Computed values

Crystal  Space group  System  Theory  Work function [eV]
hafnium zirconium germanide (Hf$_2$ZrGe$_3$)  Pnma, No. 62  (001) surface  r2SCAN  3.99
W$_2$Co$_3$Si Laves phase  -  (11$\bar{2}$0) surface, spin-paired calculation  PBEsol  4.66
CuAl  P213  (110) surface  r2SCAN  4.38
In2Se  P-3m1  (01-12) surface  r2SCAN+rVV10  3.83
lithium tantalum sulfide (LiTa$_2$S$_6$)  P$\bar{3}$1m, No. 162  (0001) surface  r2SCAN+D4  6.66
Ni$_2$Pd$_2$Pt$_5$ intermetallic  I4/mmm, No. 139  (105) surface  r2SCAN  5.11
LiPtPb intermetallic  F$\bar{4}$3m, No. 216  (210) surface  r2SCAN+rVV10  4.01
barium gold arsenide (BaAuAs)  P6$_3$/mmc, No. 194  (10$\bar{1}$2) surface  r2SCAN  3.09